Computed values

| crystal | space group | functional | energy relative to the composition-weighted average of MgS and MgO in their P42/mnm forms [meV per atom] |
|---|---|---|---|
| Mg2OS | Cmmm, no. 65 | MACE-MPA-0 (machine-learned potential) | 98.38 |